Simulation summary

Within r²SCAN, an O atom (bonded to 1 In and 2 Ga; 3.13 Å from the defect) at an O vacancy (charge +2; the missing O was bonded to 2 Ga and 1 Zn; nearest metals Ga at 1.6 Å, Zn at 1.9 Å, Zn at 2.5 Å, Ga at 2.8 Å and Zn at 3.1 Å) in am-InGaZnO4 (remark: not checked against measurements; a learned potential made the glass; includes a lasting rearrangement of the glass; without the cell's charged background, about 0.2 eV higher per unit of positive charge; with the core hole its sign may differ) is found to have an initial-state chemical shift of the O 1s binding energy from its mean in the defect-free film of 0.00 eV and a ΔEB(O 1s, initial state) with respect to the same site in the defect-free cell of 0.24 eV.